HfTiO4(001) slab [P2_1, #4], t_film = 10.1 Å | PBEsol | average nearest-neighbor distance: 1.969 Å | film thickness (nucleus to nucleus): 9.333 Å | minimum nearest-neighbour distance: 1.898 Å
CrNbC2(11-20) slab [P-6m2, #187], t_film = 8.7 Å | PBE (remark: doubtful) | average nearest-neighbor distance: 2.010 Å | film thickness (nucleus to nucleus): 7.365 Å | minimum nearest-neighbour distance: 1.870 Å